Simulation summary

α-cristobalite SiO2(100) surface, 10.2 Å film
functional: DFT-PBE
CBM depth below vacuum: 4.9 eV
experimental value: SiO2 (amorphous): electron affinity = 0.9 eV (298 K)

FeB-type ZrSi(100) surface, 6.9 Å film
functional: DFT (r2SCAN)
surface energy: 2.4 J/m2

TiVSi4 in Amm2, (010) surface, 3.5 Å film
functional: optB88-vdW
DOS within ~0.2 eV of EF: 1.148 states/eV per atom

2H-AgInO2 in P6_3/mmc, Sn on the In site, 1 in 8
functional: DFT-PBEsol
computed energy separation between the highest filled and lowest empty states: 0.000 eV

ordered SnS1.75Se0.25 in Cm, free-standing 2D crystal, 1 layer
functional: r²SCAN+rVV10
remark: doubtful
CBM depth below vacuum: 5.3 eV

ordered Ga0.5Al0.5P in P-4m2
functional: GFN1-xTB (tight binding)
average volume per atom: 22 Å³ per atom

sinoite (Si2N2O), (010) facet, 8.3 Å film
functional: PBE0@PBE
computed E_gap: 5.2 eV

InGaSSe in Cm
functional: PET-OMAD-S+D3(BJ) (machine-learned potential)
incompressibility: 37 GPa

Al2Cu in P-3m1, Au substituting for Cu, under +2% of biaxial strain in the (0001) plane ({111} on the underlying cubic axes), 1 in 9
functional: DFT-PBEsol
a-axis lattice constant: 2.889 angstrom
lattice constant c: 6.143 angstrom
doped-site bond distance d_avg, averaged over the 12 nearest neighbours: 2.781 angstrom
relative change in volume per atom: 0.700 %

orthorhombic PtSi in Pnma, (100) surface, 8.4 Å film
functional: revPBE
remark: doubtful: it includes the strain energy of another functional's geometry
surface energy: 1.4 J/m2

TaPbS2 in P-6m2
functional: DFT (LDA)
remark: doubtful
DOS within ~0.4 eV of EF: 0.287 states/eV per atom

PtPdSi2 in Pmn21, (010) surface, 16.6 Å film
functional: DFT-PBEsol
work function φ: 4.9 eV

In4AlP3Sb2(11-20) surface in R3m, 8.6 Å film
functional: PBE0
ionization potential (IP): 5.7 eV

alpha-AlF3 in R-3c, neutral interstitial F, 32-atom cell
functional: DFT-PBE
largest displacement of a host atom: 0.106 angstrom

VTaC2(11-20) surface in R-3m, 6.2 Å film
functional: DFT-PBE
surface energy: 3.2 J/m2

SnSeS in P1
functional: PBE+D3(BJ)
average volume per atom: 24 Å³ per atom